First-principles data

Within r2SCAN + Landauer transport, Cl at the Σ7(321)[-111] symmetric tilt GB in bcc Mo (interstitial, 2.69 solute atoms/nm²) (remark: this method missed its lab check on pure metals' clean boundaries; may not be converged) is found to have a specific resistance added to the clean boundary's of 0.354 fΩ m², a specific resistance of 1.12 fΩ m², a mean electron reflection probability of 57.1 % and a Landauer conductance per area of 0.5100 ×10¹⁵ S/m². the Cl-doped Σ13 (320)[001] symmetric tilt GB in fcc Cu (on Cu sites, solute coverage 1.45 atoms/nm²) was studied in r2SCAN + Landauer transport (remark: this method missed its lab check on pure metals' clean boundaries; may not be converged), where its specific resistance added to the clean boundary's equals 0.227 fΩ m², its specific resistance equals 0.344 fΩ m², its mean electron reflection probability equals 28.6 % and its Landauer conductance per area equals 0.8316 ×10¹⁵ S/m². Within LAK + Landauer transport, the W-doped (11-22)[1-100] symmetric tilt grain boundary in hcp Ru (on Ru sites, solute coverage 4.23 atoms/nm²) (remark: the same calculation in r2SCAN missed its lab check on pure metals' clean boundaries; may not be converged) is found to have a specific resistance added to the clean boundary's of 0.148 fΩ m², a specific resistance of 0.541 fΩ m², a mean electron reflection probability of 47.7 % and a Landauer conductance per area of 0.8814 ×10¹⁵ S/m².